{"compound": "orthorhombic PtCa2Ge3", "space_group": "Fmmm", "method": "r²SCAN", "dip position in the reflection spectrum [nm]": 740, "reflectance at the dip [%]": 33}
{"compound": "tetragonal Ga4Zn3MgBa2", "space_group": "P-4m2", "method": "r²SCAN", "dip position in the reflection spectrum [nm]": 630, "reflectance at the dip [%]": 48}
{"compound": "MnGa", "space_group": "I4/mmm", "method": "r²SCAN", "dip position in the reflection spectrum [nm]": 440, "reflectance at the dip [%]": 49}
{"compound": "orthorhombic Rh3Ni3Sc2", "space_group": "Pmmm", "method": "r²SCAN", "dip position in the reflection spectrum [nm]": 650, "reflectance at the dip [%]": 53}
{"compound": "Nb4NiRh4", "space_group": "I4/mmm", "method": "r²SCAN", "dip position in the reflection spectrum [nm]": 700, "reflectance at the dip [%]": 59}
{"compound": "tetragonal Zn2Au2Ba", "space_group": "P4/nmm", "method": "r²SCAN", "dip position in the reflection spectrum [nm]": 570, "reflectance at the dip [%]": 57}
{"compound": "orthorhombic Zr5C4O", "space_group": "Immm", "method": "r²SCAN", "dip position in the reflection spectrum [nm]": 590, "reflectance at the dip [%]": 25}
{"compound": "orthorhombic Sc4YSe5", "space_group": "Immm", "method": "r²SCAN", "dip position in the reflection spectrum [nm]": 430, "reflectance at the dip [%]": 6}
{"compound": "HfZrRuRh", "space_group": "F-43m", "method": "r²SCAN", "dip position in the reflection spectrum [nm]": 460, "reflectance at the dip [%]": 39}
{"compound": "hexagonal Sc2GeTe", "space_group": "P63/mmc", "method": "r²SCAN", "dip position in the reflection spectrum [nm]": 530, "reflectance at the dip [%]": 37}
{"compound": "tetragonal In3ZnMg4Ba2", "space_group": "P-4m2", "method": "r²SCAN", "dip position in the reflection spectrum [nm]": 520, "reflectance at the dip [%]": 45}
{"compound": "tetragonal SnPd5Mg4", "space_group": "P4/mmm", "method": "r²SCAN", "dip position in the reflection spectrum [nm]": 410, "reflectance at the dip [%]": 39}
{"compound": "triclinic CuBrCl3", "space_group": "P-1", "method": "r²SCAN+rVV10", "dip position in the reflection spectrum [nm]": 520, "reflectance at the dip [%]": 14}
{"compound": "tetragonal Pt4HfCa2Ge3", "space_group": "P-4m2", "method": "r²SCAN", "dip position in the reflection spectrum [nm]": 650, "reflectance at the dip [%]": 41}
{"compound": "Ti3NbSe8", "space_group": "R-3m", "method": "r²SCAN+rVV10", "dip position in the reflection spectrum [nm]": 490, "reflectance at the dip [%]": 22}
{"compound": "Sc4Rh2PtGa", "space_group": "R-3m", "method": "r²SCAN", "dip position in the reflection spectrum [nm]": 460, "reflectance at the dip [%]": 29}
{"compound": "BaLa3Te4", "space_group": "Cmmm", "method": "r²SCAN+rVV10", "dip position in the reflection spectrum [nm]": 540, "reflectance at the dip [%]": 9}
{"compound": "trigonal ScBiSbO6", "space_group": "P-31c", "method": "r²SCAN", "dip position in the reflection spectrum [nm]": 400, "reflectance at the dip [%]": 9}
{"compound": "ErHg", "space_group": "Pm-3m", "method": "r²SCAN", "dip position in the reflection spectrum [nm]": 620, "reflectance at the dip [%]": 49}
{"compound": "tetragonal IrRuLaP2", "space_group": "P4/nmm", "method": "r²SCAN", "dip position in the reflection spectrum [nm]": 600, "reflectance at the dip [%]": 39}
{"compound": "trigonal Zn2Cu2Ba3As4", "space_group": "P-3m1", "method": "r²SCAN+rVV10", "dip position in the reflection spectrum [nm]": 420, "reflectance at the dip [%]": 35}
{"compound": "rhombohedral AlNiSi", "space_group": "R-3m", "method": "r²SCAN", "dip position in the reflection spectrum [nm]": 580, "reflectance at the dip [%]": 33}
{"compound": "NbPtCuZn", "space_group": "F-43m", "method": "r²SCAN", "dip position in the reflection spectrum [nm]": 570, "reflectance at the dip [%]": 52}
{"compound": "orthorhombic Pt4Mg4Sr3", "space_group": "Immm", "method": "r²SCAN", "dip position in the reflection spectrum [nm]": 470, "reflectance at the dip [%]": 44}